Computed values

- NiHf (space group P2<sub>1</sub>/m, no. 11): PBEsol+DMFT largest lasting moment of a d shell in the paramagnet 0.029 μB, largest instantaneous moment of a d shell 1.049 μB, mass enhancement of the quasiparticles 1.060